Calculated properties

- thermal ALD of Pt on Pt(111) from Pt(CH3)2(CO)2, then CH3CH2I, then H2, doses: 10 Pa for 2 s then 100 Pa for 10 s then 100 Pa for 10 s, with 5 s purges: a mean-field microkinetic model on r²SCAN+rVV10//rev-vdW-DF2 (worse than guessing on published processes) (remark: this model missed its lab check; the model has no sink for the precursor's carbon, so any that stays limits growth; self-limited growth) net Pt GPC at 100 °C 2.5 atoms/nm², net Pt GPC at 200 °C 19 atoms/nm²
- thermal atomic layer deposition of PtSi from sequential Pt(PF3)4 and SiH2I2 pulses on the silicon-terminated PtSi(011) surface (lattice parameters b < a < c), doses: 10 Pa for 2 s then 100 Pa for 10 s, with 5 s purges: a mean-field microkinetic model on optB88-vdW//rev-vdW-DF2 (worse than guessing on published processes) (remark: this model missed its lab check; growth from the precursor alone may be false; saturation is unsure, as dense layers rebuild the surface; self-limited growth, off the film's composition; not yet steady; growth that counts as self-limited may still rise with the dose) net Pt GPC at 400 °C 22 atoms/nm²